We ran DFT-PBEsol on In2Al5As4Bi3 (R3m) and found that its Hill-averaged shear modulus G_H is 22.72 GPa, its Hill Young's modulus E_H is 59.48 GPa, its second-order elastic constant C11 is 85.71 GPa, its second-order elastic constant C12 is 37.09 GPa, its second-order elastic constant C13 is 31.27 GPa and its second-order elastic constant C33 is 96.71 GPa.
When Mn3Ga2Al (Cmmm) is calculated with DFT (LDA), the magnetization M is 1.19 Bohr magnetons per atom.
When ordered Zr0.75Hf0.25Al2 (P3m1) is calculated with DFT-r2SCAN (remark: doubtful), the ρ(300 K) is 36.3 μΩ·cm.
We ran PET-OMAD-S (machine-learned potential) on NaRhSSe (R3m) and found that its Hill-averaged shear modulus G_H is 29.12 GPa, its Hill Young's modulus E_H is 72.53 GPa, its second-order elastic constant C11 is 105.8 GPa, its second-order elastic constant C12 is 32.76 GPa, its second-order elastic constant C13 is 6.42 GPa and its second-order elastic constant C33 is 124.3 GPa.